Simulation summary

RPBE//rev-vdW-DF2 run on Br-covered Mo(111) surface (atomic Br adlayer), cell cross-section 1.2 nm^2 (remark: the surface itself rearranges) finished: average formation energy per adsorbate at a coverage of 12.5 nm⁻², relative to gas-phase Br2 = -1.13 eV
rev-vdW-DF2 run on W_4 cluster on the clean m-HfO2(-111) surface, lowest-energy structure found, unreacted with the surface (remark: the same calculation in r2SCAN+rVV10 missed its lab check; rests on an intact structure that is metastable against reacting with the surface) finished: E_b = [n E_adatom/slab − E_cluster/slab − (n − 1) E_slab]/n = 3.03 eV, reaction energy for cluster(N) → cluster(N−1) + isolated adatom, all adsorbed = 4.53 eV, fragmentation energy into adsorbed clusters of 2 and 2 atoms = 4.62 eV
r2SCAN+rVV10//rev-vdW-DF2 run on fragmentation of adsorbed Nb(CO)2 into Nb(CO) and CO adspecies on Si-terminated NbSi2(10-12) (remark: the same calculation in rev-vdW-DF2 missed its lab check; the barrier may be too low, as DFT didn't follow the whole path) finished: barrier height from the adsorbed reactant to the transition state = 0.62 eV
HSE06-D3(BJ)//r2SCAN+rVV10 run on (01-12) surface of InF3, reaction In* + F* + Hacac(g) → In(acac)* + HF(g) at a top In atom (originally bonded to 6 F), 1.17 nm^2 surface supercell (remark: not checked against measurements) finished: ΔE_uptake of the ligand = -0.41 eV